## CaGa4O7 (space group C2/c)
r2SCAN50 results
calculated energy gap: 7.83 eV

## intermetallic CrAl2 (space group Pnma, #62), non-spin-polarized
LAK results
calculated energy gap: 0.00 eV

## CdNaAsO4 (space group I-4, #82), constrained to the NaZnAsO4 lattice
HSEsol results
calculated energy gap: 4.21 eV

## CsNaCd2Sb2 (space group P-3m1), -3% uniaxial strain along [1-100]
DFT (PBEsol) results
calculated energy gap: 0.00 eV

## intermetallic Mn5Ga (space group Cmmm, #65), +1% (001) biaxial strain, out-of-plane dimension fixed
DFT (r2SCAN) results
remark: doubtful
calculated energy gap: 0.00 eV

## ordered NaSbSe0.5S1.5 (space group Pm, #6)
r2SCAN+D3(BJ) results
calculated energy gap: 1.21 eV

## strontium magnesium telluride (Sr2MgTe3) (space group P-3m1, #164), P-3m1 site ordering, fraction of unlike pairs = 33%
AM05 results
calculated energy gap: 2.02 eV

## intermetallic WIr2 (space group C2/m, #12)
HISS results
calculated energy gap: 0.00 eV

## 211 MAX phase AlV2C, -0.8% (11-20) biaxial strain
DFT (LDA) results
calculated energy gap: 0.00 eV
measured: unstrained AlV2C (MAX phase, P63/mmc): band gap = 0 eV (a metal, no gap)

## AlB2N2As (space group Imm2, #44)
DFT (PBEsol) results
calculated energy gap: 0.00 eV

## C4HN5 (space group P2_1/c, #14), at p = 6 GPa
DD-r2SCANH results
calculated energy gap: 6.07 eV

## ordered Sn0.5Ge0.5Se (space group C2/m, #12)
SCAN+rVV10 results
calculated energy gap: 0.00 eV

## Zr2Fe3Ni (space group R-3m)
DFT (r2SCAN) results
remark: not the ground state
calculated energy gap: 0.00 eV

## intermetallic CoNi2In3 (space group P4/mmm, #123)
WC results
calculated energy gap: 0.00 eV

## intermetallic CoIn6 (space group P4/mmm, #123), uniaxial strain ε = -2% along [100]
DFT (r2SCAN) results
calculated energy gap: 0.00 eV

## tantalum indium telluride (Ta3In2Te6) (space group R32, #155), constrained to the Ta3In2Se6 lattice
hybrid DFT (HSE06) results
calculated energy gap: 0.00 eV